monoclinic HfO2 in P21/c, vacancy of O, charge -1, spin 1/2, on the O site with 4 Hf at a mean 2.20 Å, about C1 symmetry, nucleus: Hf with 7 O at 2.04 to 2.26 Å, 5.75 Å from the atom with the most spin
functional: DD-PBE0 on HSE06 geometries
remark: hardly checked against measurements for such a metal; the orbital term is left out, and may be large; the isotropic part lacks core polarization
isotropic ¹⁷⁷Hf hyperfine coupling a: 20.0 MHz
axial ¹⁷⁷Hf hyperfine coupling b (A∥ = a + 2b): -0.51 MHz